According to GGA-PBEsol, the jump of one solute Hf atom into a neighboring Cu vacancy in Cu (Fm-3m) (2.53 Å jump with fractional vector 0, 0.5, 0.5) (remark: not checked against measurements; may depend on the cell's size) has a forward hop barrier of 0.24 eV.

According to r²SCAN, the jump of one host Ru atom into a neighboring Ru vacancy in Ru (P63/mmc) (2.64 Å jump with fractional vector 0.33, 0.67, 0.5) (remark: not checked against measurements) has a forward hop barrier of 2.37 eV.

At the GGA-PBEsol level, the jump of one solute Zn atom into a neighboring Al vacancy in Al (Fm-3m) (2.83 Å jump with fractional vector 0, 0.5, 0.5) (remark: not checked against measurements) shows a forward hop barrier of 0.38 eV.